LDA run on CGe7 (#8) finished: energy of formation = 0.3 eV per atom
HSE06 run on HfZr2TiS8, sheet finished: ionization potential = 6.9 eV
PBE run on AgFSeSr(100) surface (#129), 8.4 Å thick layer finished: surface energy = 0.6 J/m²
rev-vdW-DF2 run on MoNbTe4 (#187), vanadium atom occupying a molybdenum lattice site, 1 out of 4 finished: lattice constant a = 3.612 Å, lattice constant c = 13.70 Å, mean distance from the doped site to its 6 nearest neighbours = 2.701 Å, change in volume per atom = -0.317 %